DFT results

Formula; Case; Method; Remark; C_Q(⁷¹Ga) [MHz]; Quadrupole asymmetry parameter η
amorphous InGaZnO4 generated with a cooling rate of 3 K/ps; "Ga atom (bonded to 4 O; to 5 O without the defect; 3.74 Å from the defect) at an O vacancy holding one H (charge +1; as H on metal; the missing O was bonded to 2 Ga and 2 Zn; nearest metals Zn at 1.6 Å, Zn at 2.2 Å, Ga at 2.3 Å, Ga at 2.6 Å and Ga at 3.5 Å)"; r²SCAN; "such values missed their lab check; a learned potential made the glass; the sign means little, as η is near 1"; -16.5; 0.94